Simulation summary

Task: estimate the fully quasi-harmonic phonons in HSE06 (with r2SCAN's k-mesh correction) result for Ba$_{26}$LuO$_{26}$N (Fm-3m).
Answer: HSE06 fully quasi-harmonic mean linear CTE at 300 K 18.2 ×10⁻⁶ K⁻¹